formula  space group  system  method  remark  result
ordered In0.5Sc0.5N  P-4m2  +0.5% biaxial strain parallel to (001)  DFT-PBEsol  -  lowest optical phonon at the zone centre (negative if imaginary) 162.6 cm⁻¹; mean electronic relative permittivity 6.904
B2 NiAl  Pm-3m  -2% uniaxial strain along [111]  PET-OMAD-S (machine-learned potential)  -  lowest optical phonon at the zone centre (negative if imaginary) 292.6 cm⁻¹
ordered Ga0.125Al0.875P  Pm  ε_[010] = +2%, uniaxial  DFT-r2SCAN  -  lowest optical phonon at the zone centre (negative if imaginary) 101.5 cm⁻¹; mean electronic relative permittivity 7.632; long-wavelength refractive index (mean over directions) 2.763
AgTh2  I4/mcm  lattice parameters set to Th2Cu values  DFT-PBEsol  -  lowest optical phonon at the zone centre (negative if imaginary) 67.15 cm⁻¹
vacancy-ordered double perovskite Cs2I6Pd  -  -  r2SCAN+D3(BJ)  -  lowest optical phonon at the zone centre (negative if imaginary) 24.82 cm⁻¹
HfZrNiAl  F-43m  -  PET-OMat-S (machine-learned potential)  -  lowest optical phonon at the zone centre (negative if imaginary) 100.7 cm⁻¹
zinc-blende InP  F-43m  -3% biaxial strain in the (001) plane  CHGNet 0.3.0 (machine-learned potential)  -  lowest optical phonon at the zone centre (negative if imaginary) 169.1 cm⁻¹
Cu2InGaO4  P-3m1  +1.6% biaxial strain in the (10-10) plane  DFT-PBE  -  lowest optical phonon at the zone centre (negative if imaginary) 47.79 cm⁻¹
Nb3V2CN4  Amm2  -  PET-MAD-S 1.6 (machine-learned potential)  -  lowest optical phonon at the zone centre (negative if imaginary) 107.9 cm⁻¹
hcp silver  -  -  CHGNet 0.3.0 (machine-learned potential)  -  lowest optical phonon at the zone centre (negative if imaginary) 47.80 cm⁻¹
AlInN8Y6  C2/m  ε_[100] = +0.75%, uniaxial  DFT-PBEsol  -  lowest optical phonon at the zone centre (negative if imaginary) -34.23 cm⁻¹
Cd6S5Se  P3m1  -  DFT-PBEsol  -  lowest optical phonon at the zone centre (negative if imaginary) 23.99 cm⁻¹
As2In3P  Imm2  -  DFT-PBE  -  lowest optical phonon at the zone centre (negative if imaginary) 52.97 cm⁻¹
ReSnTe4  P2/m  -  PET-OMAD-S (machine-learned potential)  doubtful: it relaxed to a cell whose proportions differ from the given one's by over 8%  lowest optical phonon at the zone centre (negative if imaginary) 46.06 cm⁻¹
AsCrILi  P3m1  -  MACE-MPA-0 (machine-learned potential)  -  lowest optical phonon at the zone centre (negative if imaginary) 60.84 cm⁻¹
SrCaSn2O6  I-42m  -  rigid-ion Morse (force field)  -  lowest optical phonon at the zone centre (negative if imaginary) -96.76 cm⁻¹